{"compound": "gas-phase reaction TiH2 → TiH + H", "method": "PBE0-D3(BJ)", "Ti-H bond length to the leaving ligand in the reactant [Å]": 1.757, "summed Wiberg-Mayer bond order to the departing ligand": 0.81, "relaxed bond stiffness (inverse compliance) of the bond being cleaved [N/m]": 146, "Bader fragment charge of the leaving ligand before dissociation [e]": -0.59, "non-ZPE-corrected dissociation energy to fragments in their unrelaxed geometries [kJ/mol]": 259}
{"compound": "gas-phase reaction TiCp2H2 → TiCp2H + H", "method": "PBE0-D3(BJ)", "Ti-H bond length to the leaving ligand in the reactant [Å]": 1.702, "summed Wiberg-Mayer bond order to the departing ligand": 0.78, "relaxed bond stiffness (inverse compliance) of the bond being cleaved [N/m]": 160, "Bader fragment charge of the leaving ligand before dissociation [e]": -0.44, "non-ZPE-corrected dissociation energy to fragments in their unrelaxed geometries [kJ/mol]": 240}